Within derived from r2SCAN and from AFQMC on cohesion (with the RPA's size correction), Li5BO4 (space group Pmmn) is found to have a volume-normalised AFQMC cohesive energy of 0.607 eV/Å³. Y3WN5 (space group Pnma) was studied in r2SCAN meta-GGA, where its atomic volume equals 15 Å³/atom. GeVO4 (space group Cmmm) was studied in HSE06, on the structure from r2SCAN+U, where its ion-clamped dielectric constant equals 5.46. Within r2SCAN+U, CaNiScO4 (space group P21/c) (remark: the magnetic order is undecided) is found to have a maximum local magnetic moment of 1.03 μB, a saturation magnetization of 0.15 T and an energy of the lowest non-ferromagnetic order relative to the ferromagnetic state of 0.0 meV per magnetic atom. Within B3LYP, Ca3TbAlTi3O12 (space group R3) (remark: 4f levels left out) is found to have a theoretical electronic band gap of 4.8 eV. Ni2Cr2Se5 (space group C2/m) was studied in r2SCAN+rVV10, where its theoretical electronic band gap equals 0.3 eV. Within PBEsol+DMFT at 600 K, CrNbVO6 (space group P42nm) (double counting: following, kelvin: 600) is found to have a proportion of states on the magnetic ions at that gap's poorer edge of 80 %. Ti3Se4 (space group P63/m) was studied in r2SCAN meta-GGA, where its atomic volume equals 22 Å³/atom. Within r2SCAN+rVV10, ZnSb2 (space group Pna21) (no spin) is found to have a theoretical density of 5.58 g cm⁻³ and a cohesive energy of 2.47 eV atom⁻¹. Within PET-OMat, harmonic, on a structure that the potential relaxed and DFT didn't, ScCoNi3As4 (space group P3m1) is found to have a lowest zone-center optical phonon frequency (MLIP, imaginary shown as negative) of 9 1/cm, an ω_max(Γ) (MLIP, no LO-TO splitting) of 352 1/cm, a lowest vibrational wavenumber among modes that double the unit cell (machine-learned force field, negative when imaginary) of -106 1/cm, an imaginary soft-mode frequency from an ML potential (most negative value, 0 if none) of -106 1/cm and a maximum phonon frequency (machine-learning potential) of 375 1/cm. rock-salt ZrC (space group Fm-3m) (no spin) was studied in r2SCAN meta-GGA, where its theoretical density equals 6.56 g cm⁻³, its cohesive energy equals 7.65 eV atom⁻¹ and its DOS at the Fermi level equals 0.129 per eV per atom. In the lab, ZrC (Fm-3m) shows a density of 6730 kg/m³. In the lab, ZrC (cubic, Fm-3m) shows a cohesive energy of 7.92 eV per atom (atomization energy from thermochemical data at 298 K). MnFeB2 (space group Pmn21) was studied in GGA-PBEsol, where its atomic volume equals 8 Å³/atom.